DFT results

1. a-InGaZnO4 at a low density of 4.75 g/cm³, Ga atom (with a share of the trapped electrons; neighbours O at 1.87, 1.89 and 1.94 Å; nearest metal In at 2.95 Å; 1.7 Å from the defect) at an O vacancy (charge 0; the missing O was bonded to 1 In, 1 Ga and 1 Zn; nearest metals In at 1.7 Å, Ga at 1.7 Å, Zn at 2.4 Å, Ga at 3.0 Å and Zn at 3.7 Å): DFT (r2SCAN) (remark: a learned potential made the glass) s-electron gain inside the atomic sphere vs. the same atom with no defect 0.07